First-principles data

Si hopping along Si¹⁺-Si¹⁺-O at a Si(110)/SiO2 interface, model A (entry 61: Si-Si 2.31 Å, Si-O-Si 150°) at -0.1% strain by HSE06 (CP2K, on a learned potential's structure) => final-state energy relative to the initial state of the hop -2.18 eV